HSE gives the (001) surface of rock-salt GaN in Fm-3m (6.4 Å film) a calculated smallest direct gap of 2.276 eV. As measured, bulk GaN (wurtzite, P63mc) has a band gap of 3.39 eV (298 K). r²SCAN predicts that the (111) surface of Pt3Hg in Pm-3m (6.9 Å film) has a work function Φ of 5.16 eV. GGA-PBEsol predicts that zinc silicon nitride (ZnSiN2) in P3m1, no. 156 has a reciprocal of the direction-averaged inverse hole effective mass of 0.594 m0. HSE06@PBE gives the (11-20) face of CaBaS2 in R-3m, no. 166 (6.3 Å film) a valence band maximum below the vacuum level of 4.35 eV. GGA-PBE gives the (0001) face of WMo3 in R-3m, no. 166 (4.6 Å film) an E_surf of 3.11 J/m^2. MACE-MPA-0+D3(BJ) (machine-learned potential) gives a neutral native N interstitial in ScInN2 in P3m1, no. 156 (36-atom cell, from the pure elements) an E_f of 1.67 eV. r²SCAN gives Lu3GaO6 in R-3, no. 148 a bulk modulus K of 173 GPa. DFT-LDA predicts that a nanosheet of HfSSe in P3m1, no. 156 (2 layers) (remark: doubtful) has a valence band maximum below the vacuum level of 5.73 eV. LAK gives the (0001) surface of LuOF in R-3m (18.6 Å film) a valence band maximum below the vacuum level of 6.86 eV. GGA-PBE gives the neutral Cd vacancy (site 3 of 3) in Cd5ZnSe6 in R3, no. 146 (24-atom cell) a mean outward displacement of first-shell atoms from the defect site of -0.094 Å and a maximum displacement of a host atom from its unrelaxed position of 0.265 Å. rev-vdW-DF2 gives the (001) face of B11 ZrAg in P4/nmm, no. 129 (13.1 Å film) (remark: doubtful: it includes the strain energy of another functional's geometry) an E_surf of 2.52 J/m^2. PBE+D3(BJ) gives a nanosheet of W3MoTe7Se in Pm, no. 6 (1 layer) (remark: doubtful) a work function Φ of 4.32 eV. PBE0@PBE predicts that the (100) surface of HfO2 in P42/nmc (3.5 Å film) has a valence band maximum below the vacuum level of 7.52 eV. PET-OMat-S (machine-learned potential) gives the (001) face of tellurium (Te) in Pm-3m, no. 221 (9.6 Å film) an E_surf of 0.01 J/m^2. GGA-PBEsol gives a sheet of ZrSSe a valence band maximum below the vacuum level of 5.78 eV. GGA-PBE gives the (11-20) face of VTaC2 in R-3m, no. 166 (9.2 Å film) a DOS within ~0.2 eV of EF of 0.482 states/eV per atom. GGA-PBEsol predicts that the (010) face of FeCoB2 in Pmc2_1, no. 26 (3.9 Å film) has a work function Φ of 4.77 eV. r²SCAN gives the (10-10) face of WZ indium arsenide (11.2 Å film) an E_vac − E_CBM of 4.21 eV. In experiments on InAs (F-43m), the electron affinity is 4.9 eV (300 K). HSE06@PBE predicts that a (010)-oriented slab of lead carbonate (PbCO3) (about 8 Å thick, with S for the outermost O) has a valence band maximum below the vacuum level of 6.29 eV. GGA-PBEsol predicts that a Ga-for-Zn substitution in Ag2ZnO4 in I4_1/amd, no. 141 (1 in 4) (remark: doubtful) has a net spin magnetic moment per cell of 0.219 μ_B and a largest single-site spin moment (m_max) of 0.011 μ_B. GGA-PBEsol predicts that Y4AsPS3 in P-6m2, no. 187 has an atomic volume of 24.1 A^3/atom. PET-MAD-S 1.6 (machine-learned potential) gives the (100) face of Zr2Au in I4/mmm, no. 139 (9.9 Å film) an E_surf of 1.98 J/m^2. LAK gives a (110) film of Si2N2O (about 9 Å thick) a valence band maximum below the vacuum level of 6.98 eV. PET-OMAD-S (machine-learned potential) gives orthorhombic NaH2N a formation enthalpy of -0.41 eV/atom. As measured, it has a formation enthalpy of -123.8 kJ/mol (298.15 K). GGA-PBE predicts that lithium tantalate (LiTaO3) in Cmcm, no. 63 has a calculated width of the largest electronic gap close to EF of 3.731 eV and a calculated energy of the lowest unoccupied state relative to the highest occupied state of 3.731 eV. As measured, LiTaO3 (R3c) has a band gap of 4.7 eV. DFT-LDA gives the (11-20) face of wurtzite aluminum phosphide (7.7 Å film) a valence band maximum below the vacuum level of 6.03 eV. GGA-PBEsol gives a W-for-In substitution in AlInO3 in R3c, no. 161 (1 in 8) an energy of substitution of 2.46 eV. GGA-PBE predicts that the (010) face of orthorhombic lanthanum tantalate (15.0 Å film) has an E_vac − E_CBM of 2.79 eV. GGA-PBEsol gives HZO (HfZrO4) in Pc, no. 7 an atomic volume of 11.5 A^3/atom. DFT-LDA predicts that the (001) face of platinum digermanide (PtGe2) in Pnnm, no. 58 (7.3 Å film) has a work function Φ of 4.91 eV. PET-OMAD-S (machine-learned potential) gives TiTa2Al9 in C2/m a θD^el of 506.6 K. r²SCAN gives the (101) surface of PtCuAl4 in P4/mmm (13.4 Å film) a work function Φ of 4.37 eV.